[r²SCAN+U] rhombohedral TiVO3 (11-20) surface (R3c, No. 161): surface energy = 1.6 J/m2
[DFT-r2SCAN] monoclinic RbNaCd3O4 (010) surface (Cm, No. 8): surface energy = 0.8 J/m2
[DFT-r2SCAN] orthorhombic Ru5Si3 (031) surface (Pbam, No. 55): surface energy = 2.3 J/m2
[r²SCAN+rVV10] chalcopyrite InGaP2 (103) surface: surface energy = 1.1 J/m2
[DFT-r2SCAN] tetragonal PtSe (101) surface (P42/mmc, No. 131): surface energy = 0.7 J/m2
[DFT-r2SCAN] CuAlSeS (I212121), (102) surface: surface energy = 0.6 J/m2
[DFT-r2SCAN] L21 Co2FeSn (100) surface: surface energy = 1.7 J/m2
[DFT-r2SCAN] hexagonal Y3AlN2 (20-21) surface (P63/mmc, No. 194): surface energy = 1.2 J/m2